{"formula": "Cu2ZrSSeTe", "sg": "C2/m", "case": "(001) surface, 21.1 Å film", "xc": "r²SCAN+rVV10", "E_vac − E_VBM [eV]": 4.37}
{"formula": "InAgMg2Se4", "sg": "Cm", "case": "(010) facet, 10.6 Å thick film", "xc": "BLYP", "E_vac − E_VBM [eV]": 4.97}
{"formula": "Al2Te5", "sg": "C2/m", "case": "2D slab, 1 monolayer", "xc": "vdW-DF-C09", "E_vac − E_VBM [eV]": 4.87}
{"formula": "InSiS3", "sg": "C2/m", "case": "2D slab, 1 monolayer", "xc": "r²SCAN+rVV10", "E_vac − E_VBM [eV]": 6.25}
{"formula": "AlGa3BAs5", "sg": "Cm", "case": "(010) facet, 7.7 Å thick film", "xc": "r2SCAN", "E_vac − E_VBM [eV]": 5.27}
{"formula": "V2Ga2O7", "sg": "C2/m", "case": "(010) facet, 8.5 Å thick film", "xc": "HSE06", "E_vac − E_VBM [eV]": 6.44}
{"formula": "TlRbO", "sg": "C2/m", "case": "(110) facet, 10.6 Å thick film", "xc": "HISS+SOC", "E_vac − E_VBM [eV]": 3.52}
{"formula": "CaKAs", "sg": "P4/nmm", "case": "(100) facet, 7.6 Å thick film", "xc": "PBEsol", "E_vac − E_VBM [eV]": 3.52}